First-principles data

According to RPBE, the (11-20) surface of ZnGa4As4S (R3m) (remark: relaxed again to a volume 9% larger than its try's) has an adsorption energy of C by RPBE of 4.18 eV.

At the RPBE level, ScNbGe(001) (P4/nmm, tetragonal) shows an adsorption energy of C by RPBE of 2.75 eV.

According to RPBE, MnCo₇(111) (Fm3̄m, cubic) has an adsorption energy of C by RPBE of 1.77 eV.

According to RPBE, the (11-23) surface of Mg9Si5 (P63/m) has an adsorption energy of C by RPBE of 2.13 eV.